Simulation summary

Compound, Method, Remark, Result
Se-substitutional Cu in freestanding ML 2H-MoSe₂, r2SCAN+rVV10, "a lower bound, as the guest's own compounds aren't counted; not checked against measurements", "energy of formation when neutral, molybdenum-rich, taking copper from its fcc crystal 2.55 eV; energy of formation when neutral, selenium-rich, taking copper from its fcc crystal 3.57 eV"
sulfur adatom on a free-standing trigonal-prismatic (2H) MoS₂ monolayer, HSE06, not checked against measurements, "neutral formation energy referenced to α-S 1.15 eV; ΔE_f, neutral charge state, Mo-rich conditions 2.61 eV; ΔE_f, neutral charge state, S-rich conditions 1.15 eV"
Y-for-N substitution in a suspended h-BN monolayer, r2SCAN+rVV10, "the same atoms are lower as another defect; a lower bound, as the guest's own compounds aren't counted; not checked against measurements", "defect formation energy in the neutral charge state, B-rich limit, hcp Y reference 7.12 eV; defect formation energy in the neutral charge state, N-rich limit, hcp Y reference 9.81 eV"
O_ad on free-standing ML 2H-WSe₂ at 2% tensile biaxial strain, HSE06, the same atoms are lower as another defect; not checked against measurements, neutral-state formation energy with gaseous O₂ as the reference phase 0.62 eV